DFT results

compound	theory	remark	electron barrier height [eV]	hole barrier height [eV]
cubic Co₂MnSi(110)/orthorhombic LaGaO₃(100) Schottky contact	r²SCAN+rVV10 with HSE06 band edges	this method failed a lab check: a barrier's change between two metals on one substrate	1.75	3.75
monolayer ZrSe3 on NbC(100)	r²SCAN+rVV10 with HSE06 band edges	the sheet didn't stay whole; this method failed a lab check: a barrier's change between two contacts, against spectra	0.600	0.624
Fm-3m ZrC(100) on Fm-3m CdO(100)	r²SCAN+rVV10 with HSE06 band edges	this method failed a lab check: a barrier's change between two metals on one substrate	-0.860	1.74
Cmcm HfGe2(010) on Pm-3m SrTiO3(100)	r²SCAN+rVV10 with HSE06 band edges	this method failed a lab check: a barrier's change between two metals on one substrate	0.164	3.17
hexagonal Ti(0001)/scheelite CaWO₄(101) Schottky contact	r²SCAN+rVV10 with HSE06 band edges	this method failed a lab check: a barrier's change between two metals on one substrate	0.422	5.16
monoclinic Ni₃Sn₄(001)/cubic BaZrO₃(100) Schottky contact, fit 2	r²SCAN+rVV10 with HSE06 band edges	this method failed a lab check: a barrier's change between two metals on one substrate	1.19	3.49
ZnS(110)/GdSi interface	r²SCAN with HSE06 band edges	this method failed a lab check: a barrier's change between two contacts on one III–V crystal; this method failed a lab check: a barrier's change between two nitrides or other such compounds on Si or Ge; 4f levels left out	2.14	1.22
rhombohedral SrSn₂As₂(0001)/tetragonal MgF₂(100) Schottky contact	r²SCAN+rVV10 with HSE06 band edges	this method failed a lab check: a barrier's change between two metals on one substrate	2.00	7.63